DFT-r2SCAN predicts that a Mg–P defect pair (Mg_{Si}–P_{C}) in 4H-silicon carbide (4H polytype, charge +1, nearly C3v symmetry, atom: the defect's Mg, with 4 C and 1 P as neighbours) (remark: the ground state's spin is unsure) has a largest wavenumber from the one-atom partial Hessian (rest of the lattice frozen) of 393 cm-1, an Einstein wavenumber along the intermediate principal axis (all other atoms fixed) of 370 cm-1 and a single-atom vibrational frequency in the softest direction with all other atoms frozen of 360 cm-1.
PBEsol at r2SCAN's lattice predicts that a Hf–Si defect pair (Hf_{Al}–Si_{Al}) in sapphire (alumina) (charge 0, C3 symmetry, atom: the defect's Si, with 3 O as neighbours) has a largest wavenumber from the one-atom partial Hessian (rest of the lattice frozen) of 525 cm-1.